{"compound": "MoP", "space_group": "No. 187", "system": "dissolved Ta, element-rich limits at μi = μi(pure element) or where a vacancy formation energy reaches zero, other compounds neglected", "method": "RPBE on r²SCAN geometries", "remark": "the same calculation in r2SCAN missed its lab check; this route is in doubt", "activation energy for Mo-vacancy-mediated diffusion at equilibrium under Mo-rich conditions, referenced to the most stable site [eV]": 5.94, "equilibrium activation energy for diffusion by the Mo vacancy mechanism, relative to its most stable site (P-rich limit) [eV]": 4.69}